Calculated properties

GdRh$_{3}$(10-11) in R-3m was studied in r2SCAN, where its work function equals 3.21 eV. Ti$_{4}$CuAu$_{3}$(100) in Pmma was studied in r2SCAN, where its work function equals 4.36 eV. Within r2SCAN, the (010) surface of Pt5Ga3 in Cmmm is found to have a work function of 4.54 eV. Within r2SCAN, ZrGaAlGe(114) in I-4m2 is found to have a work function of 4.19 eV. In$_{3}$Te$_{2}$Se(110) in I4/mmm was studied in r2SCAN+rVV10, where its work function equals 4.38 eV. SrZr$_{2}$CN$_{2}$(10-14) in R-3m was studied in r2SCAN, where its work function equals 2.17 eV. Within r2SCAN, Na$_{3}$Ti$_{14}$N$_{18}$(13-4) in C2/m is found to have a work function of 2.95 eV. Within PBEsol, Y$_{2}$Pd(112) in Pnma is found to have a work function of 3.36 eV. PmAl$_{3}$(0001) in P6$_{3}$/mmc was studied in r2SCAN, where its work function equals 3.70 eV. The (11-20) surface of Ti6Ru7Al in R-3 was studied in r2SCAN, where its work function equals 4.20 eV. Within r2SCAN, Pt$_{3}$PbSb$_{2}$(100) in Cmcm is found to have a work function of 4.59 eV. Within r2SCAN, the (131) surface of PdRuO4 in Cmmm is found to have a work function of 6.18 eV.